Crystal & Symmetry & Case & Method & Remark & Result \\
\hline
tetragonal C$_{4}$N$_{4}$NiZn & P4$_{2}$/mcm, no. 132 & - & AM05 & doubtful: it includes the strain energy of another functional's geometry & E$_{f}$ 0.34 eV per atom \\
tetragonal GaLaNPt & P4/nmm, no. 129 & ε_[100] = +1.2%, uniaxial & r2SCAN & - & c-axis lattice parameter 8.926 Å; crystal density 9.794 g cm⁻³; average nearest-neighbour interatomic distance 2.172 Å; shortest Ga–neighbor distance in the first coordination shell 1.932 Å; first-shell Ga bond distance (max.) 1.932 Å; strain averaged over the two transverse directions -0.437 % \\